GFN1-xTB (tight binding) gives Sn$_3$Si$_4$Ge$_7$ (space group R3m) (under biaxial strain of +1.5% in the (0001) plane) an elastic strain energy of 4.280 meV per atom and an average in-plane stress (σ$_{xx}$ + σ$_{yy}$)/2 (tensile > 0) of 1.801 GPa.

PBEsol gives GeSi2N4 (space group Imma) (-1.2% uniaxial strain along [100]) an elastic strain energy of 2.304 meV per atom and a longitudinal stress in uniaxial tension (+) or compression (−) of -6.789 GPa.

SevenNet-0 (machine-learned potential) gives TiTaNi$_2$Al$_4$ (space group Pmm2) (shear strain of +0.75% between the [001] and [010] directions) (remark: doubtful: it relaxed to a cell whose proportions differ from the given one's by over 8%) an elastic strain energy of 0.056 meV per atom and a shear stress τ of 0.166 GPa.

MACE-MPA-0 (machine-learned potential) predicts that Mn$_3$Ni$_3$Sn$_2$ (space group Pm) (+2.4% [100] uniaxial strain, lateral dimensions fixed) has an elastic strain energy of 4.044 meV per atom and a longitudinal stress in uniaxial tension (+) or compression (−) of 3.584 GPa.